Calculated properties

We ran a test of r²SCAN+U's magnetic order (no splitting calculated) on monoclinic Mn2O3(OH) (No. 4) and found that its average altermagnetic spin splitting (HSE06) is 0.000 eV.

We ran r2SCAN meta-GGA on triclinic EuB2OF6 (No. 1) (remark: the magnetic order is undecided) and found that its net spin moment is 0.7 μB/atom.

We ran r2SCAN meta-GGA on La2FeSb4 (P-421m) and found that its atomic volume is 29 Å³/atom.

When orthorhombic HfPtSi (No. 62) is calculated with r2SCAN meta-GGA, the modulus of rigidity is 110 GPa and the modulus of elasticity in tension is 281 GPa.

When orthorhombic RbMnCrSe2 (No. 66) is calculated with r2SCAN meta-GGA, the atomic volume is 25 Å³/atom.

When Ta4C3N (P63/mmc) is calculated with r2SCAN meta-GGA, the net spin moment is 0.0 μB/atom.

We ran r²SCAN+rVV10 on monoclinic Pa2O3Cl4 (No. 12) and found that its theoretical density is 5.23 g/cm^3 and its cohesive energy per atom is 6.06 eV/atom.

We ran DFT (PBE) on tetragonal Rb4Li2Gd3H11 (No. 107) and found that its theoretical density is 3.42 g/cm^3, its formation energy ΔE_cp relative to the most competing phases is 54 meV/atom, its cohesive energy per atom is 2.50 eV/atom and its DOS(E_F) is 0.24 per eV per atom.

When tetragonal K5Co2Fe3O10 (No. 75) is calculated with r²SCAN+U, the net spin moment is 0.1 μB/atom.

We ran r²SCAN+U on monoclinic KMnO2 (No. 12) and found that its calculated direct band gap is 2.60 eV.

We ran r2SCAN meta-GGA on Co4Cr16O39 (Pmm2) and found that its atomic volume is 9 Å³/atom.

When RbTaF6 (R-3m) is calculated with HSE06 hybrid DFT, the calculated direct band gap is 8.54 eV.

We ran r²SCAN+U on rhombohedral K6Ni7F21 (No. 148) (remark: the magnetic order is undecided) and found that its net spin moment is 0.3 μB/atom.

When monoclinic HgZr2O4F2 (No. 12) is calculated with r²SCANh, the calculated E_gap is 4.9 eV.

When rhombohedral MnFeCo3 (No. 160) is calculated with r2SCAN meta-GGA, the calculated E_gap is 0.0 eV.

When Hf3GeB5 (P-6m2) is calculated with DFT (PBE), the calculated E_gap is 0.0 eV.